Simulation summary

Q: What does vdW-DF2 give for YPd5Al4 (space group #123) (+0.75% uniaxial strain along [100]) (remark: doubtful)?
A: The electronic density of states near the Fermi level (within about 0.2 eV) is 0.394 states/eV per atom.

Q: What does OFR2 give for Ti2Nb2Ge3 (space group #166)?
A: The electronic density of states near the Fermi level (within about 0.2 eV) is 0.386 states/eV per atom.